DFT results

Q: What does ωB97M-V/SMD//B3LYP-D4 give for the first TS of the aqueous ScF₂(H₂O)-NHSc(OH)₂(H₂O) + HCl reaction (Sc-N bond breaking, cluster model of ScN) (3 further explicit waters, etchant at 1 mol/L, its parts already together, a path on which the metal first binds the new group; at this point: Sc-Cl forms)?
A: The Sc-N Wiberg bond order (bond to the leaving group) is 0.44, the intrinsic atomic orbital charge on the central Sc is 1.43 e, the intrinsic atomic orbital charge on the leaving N is -1.03 e and the Sc-Cl Wiberg bond order (forming bond) is 0.19.

Task: estimate the rev-vdW-DF2 result for CH₃ on Ru(10-15) with 1.2 DMBD nm⁻² preadsorbed (1.69 nm² cell, dmbd: 2,3-dimethylbutadiene) (remark: this method missed its lab check on clean surfaces).
Answer: adsorption energy (negative if bound) -2.64 eV

Q: What does HSE06 ΔSCF on r²SCAN geometries give for a pair made of a Si-on-C antisite defect and a F atom occupying a C lattice site in 4H-CSi (4H polytype, charge -1, on the C site with 4 Si at 1.89 Å, atom: F with 1 Si at 1.60 Å, part of the defect) (remark: such values missed their lab check, which had only other elements)?
A: The core-level F 1s binding-energy shift (relative to F on C's site at charge +1) is -2.04 eV.

Task: estimate the r²SCAN+rVV10 result for a (001) slab in vacuum with 4 cation layers cleaved from bulk θ-Al₂O₃ (space group C2/m) (pristine surface, indexed using lattice parameters 11.8, 2.9 and 5.6 Å) (remark: not checked against measurements; it may have no barrier to the lower form; only metastable).
Answer: effective coordination number in cation layer 1 (counted from the face with the higher vacuum level) 4.0, effective coordination number in cation layer 2 (counted from the face with the higher vacuum level) 4.9, effective coordination number in cation layer 3 (counted from the face with the higher vacuum level) 4.9 and effective coordination number in cation layer 4 (counted from the face with the higher vacuum level) 4.1

Task: estimate the r²SCAN + T-matrix and Boltzmann transport result for Ta on Ga's site in zinc-blende GaAs (F-43m) (charge +1, 1 unpaired electron, no free-carrier scattering, 1e20 defects/cm³) (remark: this method missed its lab check on dopants that give free carriers; the defect's scattering is probably a little low; leaves out scattering by the defect's spin or reorientation; the force constants are rough; sensitive to a small gap between the defect's levels).
Answer: lattice thermal conductivity at 300 K (free paths limited by boundaries to 20 nm) 5.08 W/(m K), lattice thermal conductivity at 300 K (free paths limited by boundaries to 100 nm) 9.10 W/(m K) and lattice thermal conductivity at 300 K (free paths limited by boundaries to 1000 nm) 14.0 W/(m K)

Task: estimate the RPBE//rev-vdW-DF2 result for the reaction Ir(cod)(Cp)* → Ir(cod)* + (Cp)* on Ir(211) precovered with 7.7 O per nm² (1.82 nm² cell, cod: 1,5-cyclooctadiene) (remark: DFT didn't follow the whole path).
Answer: activation barrier from the adsorbed reactant 1.14 eV

Q: What does r²SCAN+rVV10 give for ZnO(10-10)-supported Bi_4 (clean surface, wurtzite phase) (most stable 3D or vertical isomer)?
A: The shortest Bi-Bi distance within the cluster is 2.92 Å, the shortest distance to a surface O atom is 2.74 Å, the net Bader charge on the cluster is 0.51 e, the net Hirshfeld spin moment on the cluster is 0.0 μB and the adhesion energy against the free cluster frozen in this shape (positive if bound) is 2.05 eV.

Q: What does r2SCAN meta-GGA give for a near-interface Si dangling bond with three C neighbours in SiO₂ on the polar 4H-SiC surfaces (0.8 Å into the 4H-SiC from interface 1, the Si face, (0001), of 4H-SiC against SiO2, total charge 0, reaction: Si• + HF → Si-F + H) (remark: one path at one site in one model; not checked against measurements)?
A: The reaction energy from separated reactants to separated products is -0.06 eV.

Task: estimate the DD-PBE0 result for one Cl atom replacing one O atom in amorphous In-Ga-Zn oxide (In:Ga:Zn atomic ratio 2:1:2) (O site, original bond lengths 1.82 Å (Ga) and 2.17, 2.27, 2.31 Å (In)) (remark: a learned potential made the glass; not checked against measurements; one site in one model).
Answer: Fermi level, counted upwards from the conduction band minimum, at which the ion takes two electrons and parts into a neutral O vacancy and a distant ion (charge +1) 0.27 eV

Task: estimate the r²SCAN with HSE06 band edges result for an Ir atom occupying a Nb lattice site in ferroelectric LiNbO₃ (R3c) (remark: spin-orbit coupling matters here, and is left out; less sure for a partly filled d or f shell; a charge may not be stable; the host's gap is unsure).
Answer: transition level above valence band (+4/+3) 1.00 eV, transition level below conduction band (+4/+3) 4.03 eV, transition level above valence band (+3/+2) 1.12 eV, transition level below conduction band (+3/+2) 3.91 eV, transition level above valence band (+2/+1) 1.34 eV and transition level below conduction band (+2/+1) 3.69 eV

Q: What does HSE06 hybrid DFT give for Al on Y's site next to N on O's site in cubic Y2O3 (Ia-3) (charge 0, spin 1/2, on the Y site with 6 O at a mean 2.28 Å, about C1 symmetry, nucleus: Y with 5 O at 2.23 to 2.34 Å and 1 N at 2.46 Å, 2.46 Å from the atom with the most spin)?
A: The net spin on the atom (in its Voronoi cell) is -0.004 electrons, the net s spin on the atom (in its PAW sphere) is -0.001 electrons, the net p spin on the atom (in its PAW sphere) is -0.004 electrons, the net d spin on the atom (in its PAW sphere) is -0.004 electrons and the net f spin on the atom (in its PAW sphere) is 0.001 electrons.

Q: What does HSE06 hybrid DFT give for interstitial O near the GeO₂/Ge(001) interface (5.2 Å from interface 1 in a-GeO₂, coordinated by 1 Ge and 1 O in the 0 charge state and by 2 Ge in the -2 charge state) (remark: one site in one model; the defect moves or rebonds away from this site; its depth differs with its charge)?
A: The net spin moment (charge state -2) is 0.00 μB, the length of the O atom's shortest bond, to Ge (charge state -2) is 1.732 Å and the intrinsic atomic orbital (IAO) charge of the O atom (charge state -2) is -0.86 e.